Simulation summary

We ran DD-PBE0 on HSE06 geometries on Sb on Zr's site in monoclinic ZrO2 in P21/c (charge 0, spin 1/2, about C1 symmetry, nucleus: Zr with 7 O at 2.05 to 2.28 Å, 3.89 Å from the atom with the most spin) (remark: this charge is never the stable one; the isotropic part lacks core polarization) and found that its anisotropic component (A∥ − A$_{iso}$)/2 of the ⁹¹Zr hyperfine tensor is -1.42 MHz.